[r²SCAN+rVV10] C26H34N2O4 (space group No. 1): calculated band-gap energy = 4.68 eV
[r²SCAN shifted to the HSE06 gap] strontium cobalt nitride (Sr2CoN2) (space group No. 139): n∞ = 2.39, high-frequency dielectric constant ε∞ = 5.72, refractive index n (λ = 589 nm) = 2.61, birefringence in the long-wavelength limit = 0.286, optical birefringence at 589 nm = 0.311, absorption threshold for vertical transitions at α = 1 μm⁻¹ = 2.66 eV